Computed values

## Cu₃TaSeS₃ in R3m
rSCAN results
remark: doubtful: it includes the strain energy of another functional's geometry
formation energy referenced to the P-43m phases of Cu₃TaS₄ and Cu₃TaSe₄: -2.802 meV atom⁻¹